Computed values

We ran PBEsol on pseudomorphic Pt on Ir(100) (remark: the same calculation in r2SCAN+rVV10 missed its lab check on wetting; the program warned about an electronic state) and found that its E<sub>b</sub>(1 ML) = (E<sub>slab</sub> + N E<sub>atom</sub> − E<sub>ML</sub>/slab)/N is 6.94 eV.
We ran PBEsol on pseudomorphic V on monolayer h-BN (remark: the same calculation in r2SCAN+rVV10 missed its lab check on wetting; the program warned about an electronic state) and found that its E<sub>b</sub>(1 ML) = (E<sub>slab</sub> + N E<sub>atom</sub> − E<sub>ML</sub>/slab)/N is 4.69 eV.
When pseudomorphic Ni on Pd(111) is calculated with rev-vdW-DF2 (remark: the same calculation in r2SCAN+rVV10 missed its lab check on wetting; the program warned about an electronic state), the E<sub>b</sub>(1 ML) = (E<sub>slab</sub> + N E<sub>atom</sub> − E<sub>ML</sub>/slab)/N is 4.44 eV.
We ran PBEsol on pseudomorphic Nb on Al(110) (remark: the same calculation in r2SCAN+rVV10 missed its lab check on wetting; the program warned about an electronic state) and found that its E<sub>b</sub>(1 ML) = (E<sub>slab</sub> + N E<sub>atom</sub> − E<sub>ML</sub>/slab)/N is 6.83 eV.
When pseudomorphic Pd on the bare W-face of WC(0001) is calculated with RPBE (remark: the same calculation in r2SCAN+rVV10 missed its lab check on wetting), the E<sub>b</sub>(1 ML) = (E<sub>slab</sub> + N E<sub>atom</sub> − E<sub>ML</sub>/slab)/N is 4.00 eV.
When pseudomorphic Nb on bare MgO(100) is calculated with rev-vdW-DF2 (remark: the same calculation in r2SCAN+rVV10 missed its lab check on wetting; the program warned about an electronic state), the E<sub>b</sub>(1 ML) = (E<sub>slab</sub> + N E<sub>atom</sub> − E<sub>ML</sub>/slab)/N is 5.26 eV.
We ran PBEsol on Nb on Rh(111) in pseudomorphic registry (remark: the same calculation in r2SCAN+rVV10 missed its lab check on wetting; the program warned about an electronic state) and found that its E<sub>b</sub>(1 ML) = (E<sub>slab</sub> + N E<sub>atom</sub> − E<sub>ML</sub>/slab)/N is 7.63 eV.
When a pseudomorphic V film on fcc Co(110) is calculated with rev-vdW-DF2 (remark: the same calculation in r2SCAN+rVV10 missed its lab check on wetting; the program warned about an electronic state), the E<sub>b</sub>(1 ML) = (E<sub>slab</sub> + N E<sub>atom</sub> − E<sub>ML</sub>/slab)/N is 5.55 eV.